DFT results

1. TiW (Cmmm), (100) surface, 6.3 Å film: PBEsol avg. NN distance r_NN 2.618 Å, separation of the film's two opposite outermost atomic planes 4.682 Å, minimum interatomic distance 2.594 Å
2. cubic Nb6PbSn (#200): PBE (remark: doubtful: the average over energy may be far from the value at the Fermi level itself, and can even change the other way) DOS near E_F (about ±0.4 eV) 1.051 states/eV per atom
3. monoclinic MgCd2ZnS4 (#6), Cl_S (next to 1 Cd, 2 Mg and 1 Zn), biaxial ε_∥ = -1.2% in (001) ∥ {10-10}_hex of the parent lattice, 12.5% Cl-doped: PBEsol a 6.464 Å, b-axis length 3.950 Å, cell length c 7.315 Å, avg. dopant–NN distance (4 neighbors) 2.887 Å, ΔV_atom/V_atom 3.821 %
4. hexagonal VWN2 (#187): PBEsol DOS near E_F (about ±0.4 eV) 0.348 states/eV per atom